crystal & case & method & remark & result \\
\hline
loss of Cl⁻ from AuCl(C2H4) on gas-phase electron attachment to leave neutral Au(C2H4) & - & ωB97M-V//ωB97X-D3(BJ) & not checked against measurements & thermochemical threshold energy at 0 K 0.93 eV \\
RhH(CO)3 + SiH2Cl2 → RhH(SiH2Cl)Cl(CO)3 (gas phase, oxidative addition) & - & ωB97X-D3(BJ) & - & Hirshfeld charge on the Rh in the product 0.22 e \\
gas-phase dissociative ionization e⁻ + Mg(tBu)Cl → Mg(tBu)⁺ + Cl + 2 e⁻ & - & PBE0-D3(BJ)//ωB97X-D3(BJ) & not checked against measurements & thermochemical threshold energy at 0 K 10.92 eV \\
(Mg, Sn)-codoped AlN in the rocksalt structure (12.5% and 12.5% of cation sites, respectively) & stress-free, one quasi-random Al36Mg6Sn6N48 cell & PBEsol & the same calculation in r2SCAN+rVV10 missed its lab check & energy relative to the wurtzite phase 217.7 meV per formula unit \\